At the PET-OMat-S (machine-learned potential) level, tetragonal TiW3Zr2C6 in P4mm (-1% biaxial strain in the (100) plane) shows a volume of 11.1 Å³/atom.